α-cristobalite SiO2(101) with 4.9 Si-CH3 per nm², etch step (*O)3Si(CH3) + HF(g) → (*O)2SiF(CH3) + *OH (HF breaking the Si-O back bond), 1.63 nm² cell
functional: HSE06-D3(BJ)//r²SCAN+rVV10 with a CCSD(T) cluster correction
remark: not checked against measurements
adsorption energy before reaction (negative if bound): -0.37 eV
reaction energy (from the separated reactants to the product): 0.64 eV

Ge(111), with one H on each top Ge atom, etch step (*Ge)Ge(OH)3 + H2O(g) → *GeH + Ge(OH)4(g) (H2O breaking the last Ge-Ge back bond; once the site has reacted with 2 H2O), 1.25 nm² cell
functional: rev-vdW-DF2//r²SCAN+rVV10
remark: not checked against measurements
adsorption energy before reaction (negative if bound): -0.46 eV